First-principles data

formula, symmetry, system, functional, result
Na6LiAgS4, C2/m, +1% (010) biaxial strain, GGA-PBEsol, energy difference ΔE with respect to the unstrained lattice 0.701 meV/atom; half-trace of the in-plane stress tensor (compression negative) 0.534 GPa
PbSnF4, C2221, +2% biaxial strain in the (010) plane, GGA-PBEsol, energy difference ΔE with respect to the unstrained lattice 3.354 meV/atom; half-trace of the in-plane stress tensor (compression negative) 1.581 GPa
In2CO, R-3m, "under uniaxial strain of -2.4% in the [0001] direction, other dimensions fixed", SevenNet-l3i5 (machine-learned potential), energy difference ΔE with respect to the unstrained lattice 4.363 meV/atom; stress along the uniaxial loading direction (positive for tension) -4.201 GPa
VPtTe4, P2/m, -2.4% (001) biaxial strain, MACE-MPA-0 (machine-learned potential), energy difference ΔE with respect to the unstrained lattice 5.404 meV/atom; half-trace of the in-plane stress tensor (compression negative) -1.372 GPa
NbCrAlC, P-6m2, "+2.4% (11-20) biaxial strain, out-of-plane dimension fixed", PET-OMAD-S (machine-learned potential), energy difference ΔE with respect to the unstrained lattice 17.24 meV/atom; half-trace of the in-plane stress tensor (compression negative) 8.633 GPa
wurtzite aluminum antimonide, -, "+4.5% shear, axes [1-100] and [0001]", GGA-PBEsol, energy difference ΔE with respect to the unstrained lattice 4.141 meV/atom; shear stress τ 1.004 GPa
W6MoN7, P-6m2, +2% (11-20) biaxial strain, CHGNet 0.3.0 (machine-learned potential), energy difference ΔE with respect to the unstrained lattice 9.914 meV/atom; half-trace of the in-plane stress tensor (compression negative) 7.048 GPa
cubic BaZrO3, Pm-3m, -1.5% biaxial strain in the (001) plane, GGA-PBEsol, energy difference ΔE with respect to the unstrained lattice 8.007 meV/atom; half-trace of the in-plane stress tensor (compression negative) -5.855 GPa
B2 ruthenium aluminide, -, +3% (001) biaxial strain, CHGNet 0.3.0 (machine-learned potential), energy difference ΔE with respect to the unstrained lattice 15.68 meV/atom; half-trace of the in-plane stress tensor (compression negative) 6.327 GPa
GeSi7C8, P3m1, "+1.5% shear, axes [1-100] and [0001]", CHGNet 0.3.0 (machine-learned potential), energy difference ΔE with respect to the unstrained lattice 0.318 meV/atom; shear stress τ 0.632 GPa
bronze-phase titania, -, "ε_[010] = +0.75%, uniaxial", GFN1-xTB (tight binding), energy difference ΔE with respect to the unstrained lattice 0.297 meV/atom; stress along the uniaxial loading direction (positive for tension) 1.230 GPa
Cd4Hg2SeS5, P3m1, "+4.5% (11-20) biaxial strain, out-of-plane dimension fixed", GGA-PBE, energy difference ΔE with respect to the unstrained lattice 35.60 meV/atom; half-trace of the in-plane stress tensor (compression negative) 4.202 GPa